Computed values

compound; space group; functional; remark; result
MgSb4O8; P-1; r2SCAN+D3(BJ)-ATM; -; hole eff. mass (directional harmonic avg.) 1.599 m0
NaLi2Zr3Rh3Sn3; Imm2; PBEsol; doubtful; hole eff. mass (directional harmonic avg.) 0.969 m0
Ba4PTe2I; I4/mmm; TPSS; -; hole eff. mass (directional harmonic avg.) 0.617 m0
ordered In0.5GaAl0.5O3; R-3; PBEsol+D3(BJ); -; hole eff. mass (directional harmonic avg.) 1.929 m0
LaY3In4S12; Pm; r2SCAN; -; "hole eff. mass (directional harmonic avg.) 0.635 m0; Γ-point frequency of the computational cell's topmost phonon branch 328.6 1/cm"
In5AlP6; P3m1; LDA; -; hole eff. mass (directional harmonic avg.) 0.200 m0
ordered Cd0.8Zn0.2Te; R3m; PBEsol; -; hole eff. mass (directional harmonic avg.) 0.148 m0
Ag4TiTe4; I-42m; PBEsol; -; "hole eff. mass (directional harmonic avg.) 0.702 m0; GH 15.19 GPa; modulus of elasticity (Hill average) 41.22 GPa; second-order elastic constant C11 64.37 GPa; second-order elastic constant C12 37.83 GPa"
NaInH4; Cmcm; r2SCAN+D3(BJ); -; hole eff. mass (directional harmonic avg.) 0.969 m0
ordered Ba0.5Sr0.5CO3; Pm; WC; -; hole eff. mass (directional harmonic avg.) 2.297 m0
Au2TlBiCl6; R-3; SG4; -; hole eff. mass (directional harmonic avg.) 1.818 m0
MgSc2Te4; R-3m; r2SCAN+rVV10+SOC; -; hole eff. mass (directional harmonic avg.) 0.394 m0
MgCd2Zn2O5; R3m; AM05; -; hole eff. mass (directional harmonic avg.) 0.362 m0
VSn3O8; Immm; r2SCAN; doubtful; hole eff. mass (directional harmonic avg.) 3.156 m0
I4Br3F; Imm2; rVV10; doubtful; hole eff. mass (directional harmonic avg.) 1.578 m0
Ca2ZnO3; Pnma; r2SCAN; doubtful; hole eff. mass (directional harmonic avg.) 3.672 m0
NaLuPo2; R-3m; PBEsol; -; "hole eff. mass (directional harmonic avg.) 0.170 m0; GH 17.89 GPa; modulus of elasticity (Hill average) 44.66 GPa; second-order elastic constant C11 62.10 GPa; second-order elastic constant C12 16.93 GPa"
KNa3SiCN4; Cm; HSE06; doubtful; hole eff. mass (directional harmonic avg.) 3.097 m0
K2ZnGeCl6; R3; PBEsol; doubtful; hole eff. mass (directional harmonic avg.) 4.058 m0
BeHgGeS4; I-4; v2-sregTM; doubtful; hole eff. mass (directional harmonic avg.) 0.462 m0
ordered Cs0.5K0.5LiTe; P-3m1; WC; -; hole eff. mass (directional harmonic avg.) 0.661 m0
perovskite YGaO3; Pnma; PBEsol; -; "hole eff. mass (directional harmonic avg.) 1.140 m0; GH 87.50 GPa; modulus of elasticity (Hill average) 228.0 GPa; ν (Hill average) 0.303; longitudinal wave velocity of the polycrystalline aggregate 7.018 km/s; polycrystalline shear wave velocity 3.732 km/s"
CaMg2As2O8; P-3; r2SCAN; doubtful; hole eff. mass (directional harmonic avg.) 7.960 m0
BaPb2O3; Imma; PBEsol; doubtful; hole eff. mass (directional harmonic avg.) 0.662 m0